WPtS$_3$Te (P3m1) | DFT-PBEsol (remark: doubtful: it includes the strain energy of another functional's geometry) | E$_f$: -0.3 eV atom⁻¹
TaMn$_4$Pt (F-43m) | WC (remark: doubtful: the average over energy may be far from the value at the Fermi level itself, and can even change the other way) | N(E) within ~0.2 eV of E$_F$: 1.345 states/eV per atom